Calculated properties

O adatom on Rh(111) precovered with 10.2 O atoms per nm², 1.57 nm² cell | r2SCAN+rVV10//rev-vdW-DF2 (remark: the same calculation in rev-vdW-DF2 missed its lab check on clean surfaces; the slab's lower magnetic state isn't used) | formation energy relative to H2O(g) and H2(g) 1.00 eV
amorphous SiO2 surface with an OH density of 4.1 nm⁻², (1-ethyl-1,4-cyclohexadiene)(ethylbenzene)ruthenium adsorbed on a full inhibitor layer of bis(dimethylamino)dimethylsilane (bound by SiMe2(NMe2)2 + H* → SiC4H12N* + C2H7N; 2.1 per nm²), less one molecule per cell,, 1.45 nm² cell | HSE06-D3(BJ)//r2SCAN+rVV10 (remark: not checked against measurements; one patch of a glass that a learned potential made; the reference layer relaxed to a lower form; the slab has a lower form) | molecular E_ads, negative for exothermic adsorption -1.13 eV
bare Cu(111) surface, surface Cu atom (bonded to H and 9 Cu, and to Si of the adsorbate; level with the adsorbate-free surface's top heavy atom; one of 2 alike) beside intact adsorbed Si2H6, coverage 1.14 per nm² | PBEsol ΔSCF on r2SCAN+rVV10 geometries (remark: its lab check passed, but had no case like this; partly dissociated, with a bond stretched by over 18%; at best metastable, as a reacted form is lower) | Cu 2p3/2 BE (vs. EF, one-point calibration to experiment) 933.25 eV | ΔBE(Cu 2p3/2) vs. the substrate peak 0.43 eV
a 3-layer stack of WS2 in AbA BcB AbA stacking, sites lettered from the bottom, anions in capitals | r2SCAN+rVV10 (remark: not checked against measurements) | E_VBM(Γ) − E_vac (top side) -5.365 eV | wavefunction weight on layer 1 from the bottom at the valence band edge Ev 20 % | wavefunction weight on layer 2 from the bottom at the valence band edge Ev 60 % | wavefunction weight on layer 3 from the bottom at the valence band edge Ev 20 % | EC(K) − E_vac,top -3.988 eV | wavefunction weight on layer 1 from the bottom at the conduction band edge Ec 50 %
single Co adatom on one pseudomorphic layer of Ir grown on Ru(0001) | transition-state theory on PBEsol with r2SCAN+rVV10's prefactor (remark: not checked against measurements; the added element's arrangement is assumed) | per-path rate constant for hopping in the lowest-barrier direction at 25 °C 1.9e+07 s⁻¹ | per-path rate constant for hopping in the lowest-barrier direction at 100 °C 2e+08 s⁻¹ | per-path rate constant for hopping in the lowest-barrier direction at 250 °C 2.9e+09 s⁻¹ | per-path rate constant for hopping in the lowest-barrier direction at 400 °C 1.3e+10 s⁻¹
AlMe3 adsorbed on bare tetragonal SrTiO3(001), SrO-ended, coverage 0.83 per nm², intact | r2SCAN+rVV10 (remark: not checked against measurements; the real surface's reconstruction is left out; counts from the monomer, though the vapour can be largely dimers) | adsorbate binding energy Eb (more negative = stronger binding) -3.20 eV
amorphous Si3N4 with 4.3 NH2 and 4.3 NH per nm², reaction C2F3O2* + H2O → CF3COOH + OH* at a full inhibitor layer of CF3COOH (bound by CF3COOH + NH2* → C2O2F3* + NH3; 3.4 per nm²), 1.16 nm² cell, gas at 10 Pa | transition-state theory on r2SCAN+rVV10 (remark: this method missed its lab check on layers' densities and losses; a higher saddle may lie on the way; its edge-sharing tetrahedra may be unusually reactive; one patch of a glass that a learned potential made; the slab has a lower form) | Arrhenius activation energy of the reaction from the adsorbed state at 250 °C 0.60 eV | log10 of the attempt frequency for reaction from the adsorbed state in s⁻¹ at 250 °C 10.8 | decadic logarithm of the rate coefficient in s⁻¹ for reaction out of the adsorbed state at 250 °C 5.0 | log10(k_−1/s⁻¹) for the reverse step at 250 °C 3.4 | log10 of the reactive sticking probability at 250 °C -5.3
amorphous In-Ga-Zn oxide (In:Ga:Zn = 3:1:2), In atom (bonded to 5 O; 2.87 Å from the defect) at an O vacancy holding two H (charge +2; as one H on metal and a hydroxyl; the missing O was bonded to 1 In, 1 Ga and 2 Zn; nearest metals Zn at 1.7 Å, Ga at 2.0 Å, Zn at 2.1 Å, In at 3.0 Å and Ga at 3.4 Å) | HSE06 on r2SCAN geometries (remark: such values missed their lab check, which had only other elements; a learned potential made the glass; includes a lasting rearrangement of the glass) | ¹¹⁵In nuclear quadrupole coupling constant (C_Q) 185 MHz
initially bare Si(100), with buckled dimers (p(2×2)), after adsorbing 10.2 F per nm², removal of one surface atom as SiF4(g), 1.18 nm² cell | rev-vdW-DF2//r2SCAN+rVV10 (remark: not checked against measurements; a rebuilt layer, which a real surface needn't reach; an upper bound) | E_rem, lowest value among the sites found, any ligands sourced from the surface 2.65 eV
amorphous HfO2 on amorphous In2O3, O atom (bonded to 4 In at 2.13 to 2.34 Å; 1.0 Å into the amorphous In2O3 from the interface) in a stack | HSE06 ΔSCF (remark: atoms' shifts narrowly missed their lab check; one small model of the interface) | ΔBE(O 1s) vs. the amorphous In2O3 interior mean -0.02 eV
single Pb adatom on a free-standing pristine GaS monolayer, where it lands | r2SCAN+rVV10 (remark: this method missed its lab check) | distance from the sheet's mid-plane 4.99 Å
InGaZnO4 in a low-density amorphous state at 5.53 g/cm³, O atom (bonded to 1 In, 1 Ga and 2 Zn; 3.91 Å from the defect) at an O vacancy (charge +2; the missing O was bonded to 3 Ga and 1 Zn; nearest metals Ga at 2.1 Å, Zn at 2.3 Å, Ga at 2.4 Å, Ga at 2.4 Å and Ga at 3.1 Å) | DFT (r2SCAN) (remark: such values missed their lab check; a learned potential made the glass) | C_Q(¹⁷O) -1.97 MHz | ηQ 0.76
reaction Al(N(CH3)2)(EtCp)* → Al(EtCp)* + N(CH3)2* on Al/Ni-terminated NiAl(110) | optB88-vdW//rev-vdW-DF2 (remark: the same calculation in rev-vdW-DF2 missed its lab check) | forward activation barrier from the adsorbed reactant 0.70 eV
bare W(110), reaction Ru(tmm)(CO)3 → C7H5O3Ru* + H* (by C-H scission; Ru(tmm)(CO)3 = tricarbonyl(trimethylenemethane)ruthenium) at a full inhibitor layer of pyridine (bound by pyridine → C5H4N* + ½ H2; 4.7 per nm²), 1.48 nm² cell, gas at 10 Pa | transition-state theory on r2SCAN+rVV10 (remark: not checked against measurements; from a constrained structure, not a true saddle; the inhibitors move aside, over an unknown barrier; the top may be a constrained point on the way into the layer; with estimated vibrations) | Arrhenius activation energy of the reaction from the adsorbed state at 250 °C 2.31 eV | log10 of the attempt frequency for reaction from the adsorbed state in s⁻¹ at 250 °C 10.4 | decadic logarithm of the rate coefficient in s⁻¹ for reaction out of the adsorbed state at 250 °C -11.8 | log10(k_−1/s⁻¹) for the reverse step at 250 °C 3.6 | log10 of the reactive sticking probability at 250 °C -25.7
wurtzite CdS in P63mc, Ti on Cd's site | r2SCAN+rVV10 with HSE06 band edges (remark: this method missed its lab check on levels) | zero-phonon energy for hole capture at a centre of charge +1 1.12 eV | lattice reorganization energy λ (h⁺ capture, initial q = +1) 0.39 eV | average phonon energy for hole capture in charge state +1 37 meV | lower-bound estimate of the Huang–Rhys parameter S for hole trapping in charge state +1 10.5 | classical hole capture barrier (q = +1) 0.34 eV | full width at half maximum of the emission band at 300 K for hole capture at charge +1 0.36 eV
amorphous In-Zn oxide (In:Zn = 1:1), O atom (neighbours Zn at 2.00 Å (which has 4 O), Zn at 2.02 Å (4 O), Zn at 2.09 Å (4 O), In at 2.20 Å (6 O); 3.44 Å from the defect) at an O vacancy (charge 0; the missing O was bonded to 1 In and 3 Zn; nearest metals In at 1.7 Å, Zn at 1.7 Å, Zn at 1.7 Å, Zn at 2.6 Å and Zn at 3.3 Å), 1 eV broadening, energy scale calibrated to ZnO's measured peak | r2SCAN with a full core hole (remark: not checked against measurements; a learned potential made the glass) | absolute height of the 1st of 3 peaks in the oxygen K-edge absorption spectrum 0.99 Mb | σ_abs at O K-edge peak 2 of 3 0.81 Mb | O K-edge XAS peak height (absolute cross section, 3rd of 3 peaks) 0.75 Mb
anatase O2Ti, hydrogen interstitial, in the lowest form on its migration path | DFT (r2SCAN) (remark: a rival form or path lies close; not checked against measurements) | Ω_rel for q = +1 with EF at the valence-band maximum 2.9 Å^3 | relaxation volume in charge state +1 with the Fermi level at the conduction band minimum 2.3 Å^3
MoSi2 in I4/mmm, substitutional tungsten impurity at the molybdenum site | RPBE + defect scattering theory (remark: not checked against measurements; only the initial slope, as a whole at.% may add far less; spin-orbit coupling would change it) | direction-averaged residual resistivity per atomic percent in the dilute limit 0.635 μΩ cm per at.%
amorphous HfO2 surface with an OH density of 6.7 nm⁻², (cyclopentadienyl)tris(dimethylamido)hafnium adsorbed on a full inhibitor layer of iodoethane (bound by EtI → C2H5* + I*; 1.7 per nm²), 1.19 nm² cell | transition-state theory on HSE06-D3(BJ)//r2SCAN+rVV10 (remark: not checked against measurements; one patch of a glass that a learned potential made; with estimated vibrations) | Arrhenius activation energy Ea,des for desorption of the intact molecule, T = 250 °C 1.06 eV | 150 °C rate constant for desorption as the intact molecule, as log10(k/s⁻¹) 6.5 | 250 °C rate constant for desorption as the intact molecule, as log10(k/s⁻¹) 8.9 | 350 °C rate constant for desorption as the intact molecule, as log10(k/s⁻¹) 10.6
Cu(C2O4)(H2O)⁻ (aq), T-shaped, singlet, ligand bound by 2 carboxyl O; ligand, in any protonation state: oxalate | ωB97M-V/SMD//B3LYP-D4 with 12 explicit outer waters | total IAO charge on the outer water molecules -0.20 e
gas-phase dissociative ionization e⁻ + AsH2(iPr) → AsH2⁺ + iPr + 2 e⁻ | r2SCAN-D4//ωB97X-D3(BJ) (remark: not checked against measurements) | 0 K thermochemical threshold energy 11.87 eV
Al3Sc in Pm-3m, freestanding (110) thin film (t = 0.72 nm), 5 atomic layers, both faces Al-terminated, with 4.2 N atoms/nm² adsorbed in an ordered layer on the top face | DFT (r2SCAN) | DOS at EF per conductor atom 0.584 states/(eV atom)
an adlayer of C2H5 on Ir(111), 1.03 nm² cell | rev-vdW-DF2 | work function at an adsorbate density of 3.9 nm⁻² 4.70 eV | mean Bader charge per adsorbate at 3.9 per nm² -0.10 e | work function at an adsorbate density of 4.8 nm⁻² 4.57 eV | mean Bader charge per adsorbate at 4.8 per nm² -0.11 e | work function at an adsorbate density of 5.8 nm⁻² 4.36 eV | mean Bader charge per adsorbate at 5.8 per nm² -0.12 e
Hf0.5Zr0.5O2:Mg (Pca2₁, 6.25% cation-site substitution, 3.12% of O sites vacant for charge balance), stress-free, one quasi-random Hf15Zr15Mg2O62 cell | DFT (PBEsol) (remark: not checked against measurements) | a lattice parameter 5.214 Å | unit-cell parameter b 5.040 Å | cell parameter c 5.072 Å
180° domain wall on the (100) plane in tetragonal BaTiO3, at -0.5% biaxial strain across the polar axis | r2SCAN+rVV10 (remark: this method missed its lab check) | 2ξ from tanh fit of the wall profile 2.2 Å
thermal atomic layer deposition of Mo on Mo(110) from MoCl4 and NH3, with MoCl4 dosed first, doses: 10 Pa for 2 s then 100 Pa for 10 s, with 5 s purges | a mean-field microkinetic model on optB88-vdW//rev-vdW-DF2 (worse than guessing on published processes) (remark: this model missed its lab check; no growth of Mo, with solid MoN favoured; that may be false, as this functional puts deposition too far uphill) | net Mo GPC at 200 °C 0.00 atoms/nm² | net Mo GPC at 300 °C 0.00 atoms/nm²
aqueous [Zn(C6H5N3)(H2O)5]²⁺, octahedral, singlet, ligand bound by 1 ring N, protonated at ring N; ligand, in any protonation state: benzotriazole | ωB97M-V/SMD//B3LYP-D4 with no outer waters | net atomic charge of zinc from intrinsic atomic orbitals 1.56 e | intrinsic atomic orbital charge on the benzotriazole ligand 0.11 e | mean IAO charge of the aqua ligands 0.06 e | most positive H atomic charge (IAO) 0.435 e
CSi in F-43m, lattice C atom given an initial recoil energy, bonded to 4 Si, 184-atom cell at 0 K, kicked along [0.17 -1 0.01], 48° from pointing at a bonded neighbour, on a line that passes 0.7 Å from the C atom 4.3 Å ahead, one trajectory after a recoil of 20.6 eV | r2SCAN molecular dynamics | elapsed time t at peak PE 51.4 fs | PKA displacement at the potential energy maximum 2.99 Å | minimum C–C distance reached in the cell 1.17 Å | C–Si distance of closest approach in the simulation cell 1.49 Å | minimum Si–Si distance reached in the cell 2.19 Å
rutile F2Mg, substitutional silicon impurity at the fluorine site | r2SCAN with HSE06 band edges (remark: an unsure finite-size correction; the host's gap may be too narrow) | transition level ε(3+/2+) measured from the VBM 5.21 eV | transition level ε(3+/2+) measured down from the CBM 4.25 eV | transition level ε(2+/+) measured from the VBM 5.80 eV | transition level ε(2+/+) measured down from the CBM 3.67 eV
AlIr in Pm-3m, freestanding (110) thin film (t = 2.33 nm), 11 atomic layers | RPBE on rescaled r2SCAN geometries | density of states at the Fermi level 0.251 states/(eV atom)
TiO2:Al,Ta (rutile, 1 Al_Ti + 1 Ta_Ti in 8 f.u.), lowest arrangement found, (101) film clamped to the lattice of SnO2, space group P1, the ideal rutile cell's axes | DFT (PBEsol) (remark: the same calculation in PBEsol on the r2SCAN+rVV10 structure missed its lab check; for one orientation of the dopants) | high-frequency dielectric constant along a 5.67 | ε∞ (E ∥ b) 5.62 | electronic (ion-clamped) permittivity along c 7.11
silyl-transfer reaction GeH4 + SiH4 → GeH3SiH3 + H2 in the gas phase | ωB97M-V//ωB97X-D3(BJ) (remark: not checked against measurements) | Δ‡H at 298 K (singlet PES, referenced to separated reactants) 295.0 kJ mol⁻¹